r²SCAN+rVV10 predicts that the band of the symmetric C-H stretch of CH3 bonded to Al (3 modes per cell) at the reacting site after the step O-SiMe3* + [AlMe2(OiPr)]2 → O-Al2Me3(OiPr)2* + SiMe4 (earlier: SiMe3(NMe2) binds at O-H and loses NMe2 as HNMe2) on (101) surface of α-cristobalite SiO2 with 4.9 Q³ silanols/nm² (supercell cross-section 1.6 nm²) (remark: the product may have lower forms) has an average length of the stretching bonds of 1.097 Å and an axial component of the bond's Cartesian interatomic force constant of 29.4 eV/Å².